Simulation summary

crystal & space group & functional & computed E_g^dir (with SOC) [eV] \\
\hline
K2PbSe2O8 & R-3m & r2SCAN meta-GGA & 4.39 \\
Ca3SnI2 (calcium tin iodide) & Immm & r2SCAN+rVV10 & 0.43 \\
Ba6SbAs2I3 & C2/m & r2SCAN+rVV10 & 1.26 \\
AcBrClF & R3m & r2SCAN+rVV10 & 5.13 \\
CsCu2TaSe4 (cesium copper tantalum selenide) & Ama2 & r2SCAN+rVV10 & 2.02 \\
Cu2RbIBr2 & P21/m & r2SCAN+rVV10 & 2.24 \\
Tl2CeSe3 (thallium cerium selenide) & C2/m & r2SCAN+rVV10 & 0.41 \\
PbSnTeO6 & P-31c & r2SCAN meta-GGA & 2.77 \\